Computed values

| compound | symmetry | theory | superconducting temperature by anisotropic Eliashberg theory in r2SCAN [K] |
|---|---|---|---|
| Nb2AuC | P63/mmc | anisotropic Eliashberg theory in r²SCAN | 1.3 |